Calculated properties

In5Sn2 in C2/m, no. 12, (001) surface, 14.7 Å film / HSE / computed band gap E_g: 0.00 eV
LaAg3Zn2 in P6/mmm, no. 191, neutral point defect Vac_Ag, 36-atom cell / r2SCAN+SOC / mean density of states in a window of roughly ±0.4 eV centred on E_F: 0.545 states/eV per atom
Pd7InSb2 in I4/mmm, no. 139 / GGA-PBEsol / C33: 200.4 GPa / C44: 66.94 GPa / Poisson's ratio from the Hill-averaged bulk and shear moduli: 0.360 / polycrystalline longitudinal sound velocity: 4.524 km s⁻¹ / shear sound speed (polycrystalline): 2.116 km s⁻¹ / Debye temperature Θ_D from the average sound velocity: 273.1 K
Nb3WMo6 in P2_1/m, no. 11 / GGA-PBEsol / mean density of states in a window of roughly ±0.4 eV centred on E_F: 0.523 states/eV per atom / G_H: 114.5 GPa / Hill Young's modulus E_H: 298.8 GPa / Poisson's ratio from the Hill-averaged bulk and shear moduli: 0.305 / polycrystalline longitudinal sound velocity: 6.140 km s⁻¹ / shear sound speed (polycrystalline): 3.253 km s⁻¹
NbRhCo4 in F-43m, no. 216, point defect Fe_Co, 1 in 16 / r²SCAN / mean density of states in a window of roughly ±0.4 eV centred on E_F: 0.939 states/eV per atom / spin polarization near the Fermi level: -56.32 % / total spin moment per cell: 29.37 Bohr magnetons / max. atomic spin moment m_s: 2.865 Bohr magnetons
Cs4NiAs2 in R-3m, no. 166 / r²SCAN / max. atomic spin moment m_s: 1.056 Bohr magnetons
SrCaAuAl in Amm2, no. 38, (110) surface, 9.4 Å film / r²SCAN / work function φ: 3.01 eV
In6P4AsSb in C2, neutral P vacancy (site 1 of 4), 36-atom cell / r²SCAN / average outward displacement of the defect's nearest neighbors: -0.238 Å / largest host-atom relaxation distance: 0.414 Å
WFePd6 in P4/mmm, no. 123, neutral point defect Vac_W, 32-atom cell, from the pure elements / r²SCAN (remark: doubtful: the run may have ended in a false, metastable or unconverged electronic or spin state) / E_form: -0.60 eV
InAu2Sb in Pmma, no. 51 / BEEF-vdW / average volume per atom: 24.8 Å3/atom
MgHf2Ir3 in P4/mmm, no. 123 / GGA-PBEsol / average volume per atom: 16.4 Å3/atom
Cu2B2SSe3 in C2, no. 5, point defect Zn_Cu, 1 in 8 / HSE / computed maximum bandgap in the neighbourhood of the Fermi energy: 2.104 eV / computed energy of the lowest unoccupied state relative to the highest occupied state: 0.000 eV
AuAg4Sn in Amm2, (010) surface, 9.2 Å film / HSE (remark: doubtful: it includes the strain energy of another functional's geometry) / surface energy γ: 0.78 J/m2
Zr5Sn3Si in P6_3/mcm, no. 193, neutral point defect Vac_Sn, 36-atom cell / r²SCAN / mean density of states in a window of roughly ±0.4 eV centred on E_F: 0.623 states/eV per atom
Cu2MoSe4 in P-42m, no. 111, ultrathin sheet, 2 layers / r2SCAN+rVV10 / computed direct gap E_g,dir: 1.260 eV
CoCu4Al5 in C2/m, no. 12, (100) surface, 20.0 Å film / r2SCAN+rVV10 (remark: doubtful: it includes the strain energy of another functional's geometry) / surface energy γ: 2.03 J/m2
SrPtZn in P-62m, (10-10) surface, 18.8 Å film / HSE (remark: doubtful: it includes the strain energy of another functional's geometry) / surface energy γ: 0.81 J/m2
Y2Sc4AlN7 in R-3m, no. 166, neutral point defect Li_i, 42-atom cell, from the pure elements / HSE (remark: doubtful: it includes the strain energy of another functional's geometry) / E_form: 2.32 eV
CaPtN in P42/mmc, neutral N vacancy, 24-atom cell, from the pure elements / OFR2 (remark: doubtful: it includes the strain energy of another functional's geometry) / E_form: 1.62 eV
NiCu2Al3 in P4/mmm, no. 123, (101) surface, 11.2 Å film / r2SCAN+rVV10 / mean density of states in a window of roughly ±0.2 eV centred on E_F: 0.330 states/eV per atom
NaYTl2Cl6 in R-3, (11-20) surface, 11.3 Å film / rVV10 (remark: doubtful: it includes the strain energy of another functional's geometry) / surface energy γ: 0.38 J/m2
CdSn4Se5 in I4, no. 79, neutral point defect Cd_Se (next to 2 Cd and 4 Sn), 30-atom cell, from the pure elements / HSE (remark: doubtful: it includes the strain energy of another functional's geometry) / E_form: 2.42 eV
Au2Cu8Ge in C2/m, no. 12 / DFT-LDA (remark: doubtful: it includes the strain energy of another functional's geometry) / formation energy from the elements: 0.05 eV atom⁻¹
HfGa7 in Fm-3m, no. 225, point defect Sn_Ga (next to 12 Ga), 1 in 28 / DFT-LDA / mean density of states in a window of roughly ±0.4 eV centred on E_F: 0.472 states/eV per atom